## Ba2MoWO8 (#13), (2+2) SL
r²SCAN results
mean bond length at the W site for 4-fold coordination: 1.793 Å
mean bond length at the Mo site for 4-fold coordination: 1.776 Å